When L21 SnCo2Ti (ε = +2% along [110], all other strain components zero) is calculated with DFT-PBEsol, the mean distance to the nearest neighbour is 2.597 Å, the shortest distance from Sn to its first shell of neighbours is 2.605 Å and the longest distance from Sn to its first shell of neighbours is 2.629 Å.
When AlGaYN3 in Amm2 (in the unit cell of YScAlN3) is calculated with DFT-PBEsol, the mean distance to the nearest neighbour is 2.069 Å and the mean distance from the Ga site to its first shell of neighbours is 2.213 Å.